- Ag2NiInF8 in P2/m: r2SCAN+U (remark: without LO-TO splitting) highest zone-center phonon frequency 481 cm⁻¹
- CH5ClNO3PZn in P2_1/c: HSE06 electronic permittivity 2.60, refractive index 1.61, birefringence 0.016, reflectance below the gap 0.055, electronic polarisability 11.6 Å³ per formula unit